Crystal; Space group; System; Functional; Remark; Result
gaseous TeMe(CF3); -; name: methyl(trifluoromethyl)tellurium; binary-encounter-Bethe (BEB) theory on G0W0 levels//ωB97X-D3(BJ); not checked against measurements; "total electron-impact ionization cross section at 10 eV 0.381 Å²; total electron-impact ionization cross section at 12 eV 0.986 Å²; total electron-impact ionization cross section at 15 eV 2.12 Å²; total electron-impact ionization cross section at 20 eV 4.43 Å²; total electron-impact ionization cross section at 30 eV 8.28 Å²; total electron-impact ionization cross section at 50 eV 11.7 Å²"
ZrHfO4; Pc, no. 7; C-Sc pair (C_{O}–Sc_{Hf}), ordered phase of the alloy, minimum-energy defect configuration at each q; DD-r2SCAN; "the pair may not be bound; its two charges lie on unlike sites or axes; not checked against measurements"; "transition level above valence band (-1/-3) 3.83 eV; pressure coefficient of the transition level's height above the valence band (-1/-3) 13 meV/GPa; pressure coefficient of the transition level's depth below the conduction band (-1/-3) 0 meV/GPa"
silanol-bearing (4.9 single SiOH per nm²) α-cristobalite SiO2(101) given 2.5 HCl per nm²; -; one impact of a neutral 50 eV Ar atom, incident along the normal, on a line that passes 1.64 Å from O 0.3 Å below the top and 1.97 Å from H at the top, slab at 0 K, depths below the host's highest atom, negative above it; r2SCAN molecular dynamics; one trajectory, not a mean; kinetic energy of the slab (at 437.8 fs) 6.49 eV
zinc-blende AlAs; F-43m; Be on Al's site next to a vacancy of As, charge -1, Cs symmetry, local vibrational mode: the highest of 3; r²SCAN; -; "harmonic wavenumber 549 cm-1; harmonic wavenumber (64-site cell, one k-point) 546 cm-1"
hexagonal TaSi2; P6222, no. 180; freestanding [2-1-10]-oriented nanowire, 1.07 nm in diameter,, modeled as a periodic Ta10Si20 cell of 30 atoms; RPBE on rescaled r2SCAN geometries; "partly reconstructed from the ideal cut; functionals differ widely on its moments"; density of states at the Fermi level 0.637 states/(eV atom)
hydroxylated (0001) surface of α-Al2O3 with a bridging OH density of 15.3 nm⁻²; -; "reaction O-H* + Fe(iPr-amd)2 → O-Fe(iPr-amd)* + HiPr-amd (first ligand exchange; iPr-amd = N,N'-diisopropylacetamidinato), 1.37 nm² simulation cell"; rev-vdW-DF2//r2SCAN+rVV10; r2SCAN+rVV10 missed its lab check on barriers; overall barrier (largest rise from any state to a later one, desorption included) 0.77 eV
gas-phase reaction Al(CH3)Br2 → Al(CH3)Br + Br; -; -; a collision-limit estimate on PBE0-D3(BJ) with Lindemann falloff; not checked against measurements; log10 of an upper bound on the rate constant in s⁻¹ (300 °C, in 100 Pa of N2) -21.0
amorphous In-Ga-Zn oxide (In:Ga:Zn = 2:1:3); -; "O atom (neighbours Ga at 1.84 Å (which has 4 O), Zn at 2.13 Å (4 O), In at 2.24 Å (5 O), In at 2.57 Å (6 O); 2.79 Å from the defect) at an O vacancy holding one H (charge +1; as H on metal; the missing O was bonded to 1 Ga and 3 Zn; nearest metals Zn at 1.8 Å, Zn at 2.0 Å, Zn at 2.3 Å, Ga at 2.9 Å and Zn at 3.4 Å)"; LAK ΔSCF on r2SCAN geometries; "not checked against measurements; a learned potential made the glass; without the cell's charged background, about 0.2 eV higher per unit of positive charge"; core-level O 1s binding-energy shift (relative to its element's mean in the defect-free film) 0.26 eV
single tungsten adatom on the (111) surface of aluminum whose outermost layer is 25 at.% tungsten; -; -; transition-state theory on PBEsol; "not checked against measurements; the adatom is partly embedded, or the surface buckles under it; the added element's arrangement is assumed; the prefactor is assumed, and may be tenfold off"; "rate per path of exchange with a surface atom (25 °C) 82000 s⁻¹; rate per path of exchange with a surface atom (100 °C) 4e+06 s⁻¹; rate per path of exchange with a surface atom (250 °C) 3.5e+08 s⁻¹; rate per path of exchange with a surface atom (400 °C) 4.6e+09 s⁻¹"
orthorhombic Si2CN4; Aea2, no. 41; K incorporated on the Si sublattice (K_{Si}); r2SCAN with HSE06 band edges; the host's gap may be too narrow; "transition level above valence band (+1/-1) 1.71 eV; transition level below conduction band (+1/-1) 4.06 eV; transition level above valence band (-1/-2) 2.12 eV; transition level below conduction band (-1/-2) 3.66 eV"
amorphous In-Ga oxide (In:Ga = 1:5); -; "Ga atom (bonded to 5 O; 3.06 Å from the defect) at interstitial H (charge +1; as a hydroxyl; nearest metals Ga at 2.5 Å, In at 2.6 Å, Ga at 2.6 Å, Ga at 2.7 Å and In at 2.8 Å)"; r²SCAN; "not checked against measurements; a learned potential made the glass; without the cell's charged background, about 0.2 eV higher per unit of positive charge; with the core hole its sign may differ"; "initial-state Ga 1s binding-energy shift (relative to its element's mean in the defect-free film) 0.63 eV; initial-state Ga 1s binding-energy shift (relative to the same atom without the defect) 0.15 eV"
protonolysis reaction In(CH3)F2(g) + HF(g) → InF3(g) + CH4(g); -; -; CCSD(T)//ωB97X-D3(BJ); -; reaction enthalpy at 298 K -27.3 kJ/mol
interstitial H in amorphous In-Sn oxide (In:Sn = 9:1); -; mean over samples; HISS + transition-state theory with r2SCAN prefactors; "a learned potential made the glass; the activation energy is too high, to judge by measurements on In-Ga-Zn oxides"; "log10 of the defect's diffusivity in cm²/s (at 100 °C, Fermi level at the conduction band minimum, with trapping at charge -1) -18.2; log10 of the defect's diffusivity in cm²/s (at 200 °C, Fermi level at the conduction band minimum, with trapping at charge -1) -14.6; log10 of the defect's diffusivity in cm²/s (at 300 °C, Fermi level at the conduction band minimum, with trapping at charge -1) -12.2; log10 of the defect's diffusivity in cm²/s (at 400 °C, Fermi level at the conduction band minimum, with trapping at charge -1) -10.6"
orthorhombic ZnMgO2; Pmc21, no. 26; Sb incorporated on the Mg sublattice (Sb_{Mg}), alloy with an ordered atomic arrangement; r²SCAN; -; "Bader charge of the Sb atom (defect charge +3) 2.86 e; Bader charge of the Sb atom (defect charge +1) 1.87 e"
amorphous InGaZnO4 with a low mass density of 5.53 g cm⁻³; -; "In atom (neighbours O at 2.09, 2.10, 2.23 and 2.31 Å; nearest metal In at 3.10 Å; 1.72 Å from the defect) with the most spin in its sphere at an O vacancy holding one H (charge 0; as H on metal; the missing O was bonded to 2 In and 1 Ga; nearest metals In at 1.7 Å, In at 2.1 Å, Ga at 2.9 Å, Zn at 3.0 Å and Ga at 3.1 Å)"; LAK on r2SCAN geometries; "a learned potential made the glass; it may ionize in a larger cell; this form is never the stable one in HSE06"; "net s spin on the atom (in its PAW sphere) 0.150 electrons; net p spin on the atom (in its PAW sphere) 0.098 electrons; net d spin on the atom (in its PAW sphere) 0.002 electrons"
hexagonal Ru; P63/mmc, no. 194; cleavage fracture on a (0001) plane decorated with Te_Ru substitutional defects, Te areal density 3.95 nm⁻², i.e. 1 per 4 in-plane primitive cells, uncharged cell, interlayer spacing 2.13 Å at the cut; r²SCAN; -; "traction (at a rigid opening of 0.25 Å) 25.1 GPa; traction (at a rigid opening of 0.45 Å) 29.6 GPa; traction (at a rigid opening of 0.5 Å) 29.7 GPa; traction (at a rigid opening of 0.65 Å) 28.7 GPa; traction (at a rigid opening of 0.9 Å) 24.6 GPa; traction (at a rigid opening of 1.4 Å) 15.1 GPa"
Cl–Si(111) (one Si–Cl bond per top-layer atom); -; "Si atom (in SiH3; bonded to 3 H, and to Cl of the surface) of reacted Si2H6 (split into SiH3 (on Si) and ClH3Si (with Cl from the slab, with no bond to the surface)), areal coverage of 0.87 per square nanometer"; PBEsol ΔSCF on r2SCAN+rVV10 geometries; "its lab check passed, but had no case like this; other products may be lower"; "core-level Si 2p3/2 binding energy (from the vacuum level of the adsorbate-free surface, calibrated to one measured line) 106.92 eV; core-level Si 2p3/2 binding-energy shift (relative to the substrate's own line) 1.78 eV"
hydroxylated m-HfO2(-111) with terminal and bridging OH coverages of 2.3 and 2.3 nm⁻²; -; O atom (bonded to C, and to 2 Hf of the surface) of intact adsorbed Cr(CO)6, areal coverage of 0.76 per square nanometer; r2SCAN ΔSCF on r2SCAN+rVV10 geometries; "its lab check passed, but had no case like this; a bond of the surface opens; less sure, as electrons probably drifted into a level that the hole pulls down"; "core-level O 1s binding energy (from the vacuum level of the adsorbate-free surface, calibrated to one measured line) 536.78 eV; core-level O 1s binding-energy shift (relative to the substrate's own line) 1.58 eV; final-state (screening) part of the O 1s shift (relative to the substrate's own line) 0.52 eV"
luzonite-type AlGa3As4; -; Ta incorporated on the Ga sublattice (Ta_{Ga}), alloy with an ordered atomic arrangement; DD-RSH-CAM; a charge may not be stable; highest stable charge 2 e
Li/Si co-doped zinc-blende AlN (2.08% Li and 4.17% Si, as fractions of cation sites); -; σ = 0, single SQS configuration, Al45Si2LiN48; HSE06 on r2SCAN+rVV10 geometries; not checked against measurements; "highest filled level relative to the wurtzite phase's (aligned at the anions) 0.07 eV; lowest empty level relative to the wurtzite phase's (aligned at the anions) -1.33 eV"
TiN(111)/a-HfO2/TiN(111) stack with 5.2 extra O atoms per nm²; -; "Hf atom (bonded to 6 O at 2.03 to 2.22 Å; 5.2 Å into the amorphous HfO2 from the electrode's outer plane) in a stack"; r²SCAN; "one small model of the interface; the stack has a lower, rebuilt form"; Bader charge of Hf (ground state) 2.39 e
protonolysis reaction In(CH3O)2(CH3)(g) + CH3OH(g) → In(CH3O)3(g) + CH4(g); -; -; ωB97M-V//ωB97X-D3(BJ); -; "reaction enthalpy at 298 K -20.9 kJ/mol; Gibbs energy of reaction at 100 °C and 1 bar -8.7 kJ/mol; Gibbs energy of reaction at 200 °C and 1 bar -4.7 kJ/mol; Gibbs energy of reaction at 300 °C and 1 bar -0.5 kJ/mol; Gibbs energy of reaction at 400 °C and 1 bar 3.9 kJ/mol"
tetragonal AlGaSb2; P-4m2, no. 115; Na incorporated on the Al sublattice (Na_{Al}), alloy with an ordered atomic arrangement; r2SCAN+rVV10 with HSE06 band edges; spin-orbit coupling matters here, and is left out; "transition level above valence band (-1/-2) 0.42 eV; transition level below conduction band (-1/-2) 0.67 eV"
β-Ga2O3; -; Be-Be pair (Be_{Ga}–Be_{Ga}), charge -1, spin 1/2, on the Ga site with 4 O at a mean 1.84 Å and the Ga site with 4 O at a mean 1.84 Å, about Cs symmetry, nucleus: O with 3 Ga at 1.84 to 1.94 Å, 2.64 Å from the atom with the most spin; HSE06; -; "principal ¹⁷O hyperfine value (smallest in size) -3.99 MHz; principal ¹⁷O hyperfine value (middle in size) -4.05 MHz; principal ¹⁷O hyperfine value (largest in size) -35.5 MHz; core-polarization part of the isotropic ¹⁷O hyperfine coupling 8.64 MHz"
orthorhombic RhSi; Pnma, no. 62; Cr incorporated on the Rh sublattice (Cr_{Rh}); optB86b-vdW on r2SCAN geometries; not checked against measurements; solution energy (against bulk Cr and bulk Rh) 1.64 eV
SiH4* → SiH3* + H* on Mo(110) already carrying 6.2 × 10¹⁴ I adatoms/cm²; -; periodic surface cell of 1.12 square nanometres; r2SCAN+rVV10//rev-vdW-DF2; "the same calculation in rev-vdW-DF2 missed its lab check on clean surfaces' barriers; an adsorbed state may be short-lived; the saddle is mainly another motion than the bond's breaking"; reverse activation barrier from the separately adsorbed products 1.43 eV
hexagonal WS2; P63/mmc, no. 194; 2H, uniaxial tensile stress along [2-1-10]; r2SCAN+rVV10; the structure may change to another form before the highest stress; "volume change (at 17.2% tensile strain) 5.5 %; volume change (at 17.5% tensile strain) 5.0 %; volume change (at 17.8% tensile strain) 5.4 %; volume change (at 18.1% tensile strain) 5.5 %; volume change (at 18.8% tensile strain) 5.7 %; volume change (at 19.4% tensile strain) 5.7 %"
a-Ga-Zn-O (cation ratio Ga:Zn = 1:5); -; "O atom (bonded to 4 Zn; 3.27 Å from the defect) at interstitial H (charge +1; as a hydroxyl; nearest metals Zn at 2.5 Å, Ga at 2.5 Å, Zn at 2.5 Å, Zn at 2.6 Å and Zn at 2.7 Å)"; LAK on r2SCAN geometries; "such values missed their lab check; a learned potential made the glass"; quadrupole coupling C_Q of ¹⁷O 1.48 MHz
hexagonal BN; -; O-Si pair (O_{N}–Si_{B}), at the measured lattice, charge -1, spin 1/2, about C1 symmetry, nucleus: Si with 2 N at 1.76 to 1.78 Å, part of the defect and with the most spin; PBEsol on HSE06 geometries; this charge is never the stable one; net spin on the atom (in its Voronoi cell) 0.444 electrons
fluorinated Y2O3(111) surface of the bixbyite phase at a F coverage of 3.1 nm⁻²; -; reaction Y* + 3 F* + 3 Si(CH3)3(OCH3)(g) → Y vacancy + Y(OCH3)3(g) + 3 SiF(CH3)3(g) at a top Y atom (originally bonded to 3 O and 3 F), in-plane supercell area: 1.94 nm2; HSE06-D3(BJ)//r2SCAN+rVV10; r2SCAN+rVV10 missed its lab check on which materials etch; overall reaction energy per atom removed 8.68 eV
Si dangling bond (backed by two C and one O) with added H near the interface of SiO2 on 3C-SiC(001); -; 0.8 Å into the 3C-SiC from interface 1; r²SCAN; "one site in one model; a lower structure may be missing; the same calculation in HSE06 missed its lab check"; passivation reaction energy (negative if exothermic) exchanging atoms with H2 molecules (Fermi level at mid-gap of 3C-SiC) -0.68 eV
the reaction SiH2Cl2* → SiHCl2* + H* on Si-terminated CoSi2(111) precovered with 3.4 (EtCp) per nm²; -; 1.49 nm² cell; RPBE//rev-vdW-DF2; "the layer has a lower arrangement that the search missed; the barrier may be too high, as the path starts above the reactants' lowest state; DFT didn't follow the whole path"; energy of the transition state relative to the gas-phase reactant 1.07 eV